MgLu2SiO6 (I4/m) was studied in MACE-MPA-0 (machine-learned potential), where its formation energy from the elements equals -3.24 eV per atom.
BaSrFe2C6 (Fm-3m) was studied in PBEsol, where its formation energy from the elements equals 1.32 eV per atom.